compound; functional; remark; result
single Mg adatom at a close-packed step of Nb(110); transition-state theory on PBEsol; the same calculation in r2SCAN+rVV10 missed its lab check on barriers; single-path rate of terrace migration by hopping at 25 °C 4.9e+10 s⁻¹
isolated Cu adatom at the B-type step (triangular microfacet) on Zn(0001); transition-state theory on PBEsol with r2SCAN+rVV10's prefactor; "the same calculation in r2SCAN+rVV10 missed its lab check on barriers; only a scale, as the barrier is under 3 kT"; "single-path rate of terrace migration by hopping at 25 °C 5.1e+11 s⁻¹; single-path rate of terrace migration by hopping at 100 °C 7e+11 s⁻¹; single-path rate of terrace migration by hopping at 250 °C 1e+12 s⁻¹; single-path rate of terrace migration by hopping at 400 °C 1.2e+12 s⁻¹"
single Bi adatom at a close-packed step of Ir(100); transition-state theory on RPBE with r2SCAN+rVV10's prefactor; the same calculation in r2SCAN+rVV10 missed its lab check on barriers; "single-path rate of terrace migration by hopping at 25 °C 0.0098 s⁻¹; single-path rate of terrace migration by hopping at 100 °C 7.2 s⁻¹; single-path rate of terrace migration by hopping at 250 °C 13000 s⁻¹; single-path rate of terrace migration by hopping at 400 °C 850000 s⁻¹"
isolated Zn adatom at the B-type step (triangular microfacet) on Hf(0001); transition-state theory on PBEsol; the same calculation in r2SCAN+rVV10 missed its lab check on barriers; "single-path rate of terrace migration by hopping at 25 °C 9.2e+08 s⁻¹; single-path rate of terrace migration by hopping at 100 °C 4.5e+09 s⁻¹; single-path rate of terrace migration by hopping at 250 °C 2.7e+10 s⁻¹; single-path rate of terrace migration by hopping at 400 °C 7.3e+10 s⁻¹"